Calculations on the reaction O-H* + Ru(acac)3 → O-Ru(acac)2* + Hacac (Ru(acac)3 = tris(acetylacetonato)ruthenium) at a full inhibitor layer of (dimethylamino)trimethylsilane (bound by SiMe3(NMe2) + H* → SiC3H9* + C2H7N; 0.7 per nm²) on methylated a-SiO2 slab modeling SiOCH, bearing 2.8 Si-CH3 groups and 1.4 OH groups per nm² (1.45 nm² cell, gas at 10 Pa) with transition-state theory on optB88-vdW//r²SCAN+rVV10 (remark: not checked against measurements; one patch of a glass that a learned potential made; the separated products may be too high; the slab may have a lower form; with estimated vibrations) yield a kB T² d ln k_des/dT for the gaseous product at 250 °C of 0.94 eV and a lg(k_des/s⁻¹) for gaseous product desorption, T = 250 °C of 8.9.
Calculations on the reaction CH3O3S* + H* → MeSO3H at a full inhibitor layer of methanesulfonic acid (bound by MeSO3H + NH2* → CH3SO3* + NH3; 3.4 per nm²) on amorphous Si3N4 surface with 4.3 NH2 nm⁻² and 4.3 NH nm⁻² (1.16 nm² cell) with transition-state theory on ωB97M-V//r²SCAN+rVV10 (remark: r2SCAN+rVV10 missed its lab check on layers' densities and losses; its edge-sharing tetrahedra may be unusually reactive; one patch of a glass that a learned potential made; the slab has a lower form) yield a kB T² d ln k_des/dT for the gaseous product at 250 °C of 1.12 eV and a lg(k_des/s⁻¹) for gaseous product desorption, T = 250 °C of 6.5.
With transition-state theory on optB88-vdW//r²SCAN+rVV10, we obtain for the reaction O-H* + SiPh(OMe)3 → O-SiPh(OMe)2* + MeOH (SiPh(OMe)3 = trimethoxy(phenyl)silane) on a-HfO2 slab with 6.7 surface OH per nm² (1.19 nm² cell, gas at 10 Pa) (remark: not checked against measurements; one patch of a glass that a learned potential made) a kB T² d ln k_des/dT for the gaseous product at 250 °C of 0.56 eV and a lg(k_des/s⁻¹) for gaseous product desorption, T = 250 °C of 11.1.
Calculations on the reaction OH* + BuNH2 → C4H10N* + H2O (BuNH2 = butylamine) on a-Al2O3 slab with 7.2 surface OH per nm² (1.11 nm² cell, gas at 10 Pa) with transition-state theory on rev-vdW-DF2//r²SCAN+rVV10 (remark: not checked against measurements; one patch of a glass that a learned potential made; the slab has a lower form) yield a kB T² d ln k_des/dT for the gaseous product at 250 °C of 0.66 eV and a lg(k_des/s⁻¹) for gaseous product desorption, T = 250 °C of 10.1.
Calculations on the reaction [C4H9S]* + Ti(NMe2)4 → NMe2* + [C4H9S]Ti(NMe2)3 (Ti(NMe2)4 = tetrakis(dimethylamido)titanium) at a full inhibitor layer of butanethiol (bound by BuSH + OH* → C4H9S* + H2O; 2.7 per nm²) on a-TiO2 slab with 4.1 surface OH per nm² (1.46 nm² cell, gas at 10 Pa) with transition-state theory on HSE06-D3(BJ)//r²SCAN+rVV10 (remark: not checked against measurements; in the adsorbed product the ligand only bridges to the surface; one patch of a glass that a learned potential made; with estimated vibrations) yield a kB T² d ln k_des/dT for the gaseous product at 250 °C of 1.71 eV and a lg(k_des/s⁻¹) for gaseous product desorption, T = 250 °C of 7.4.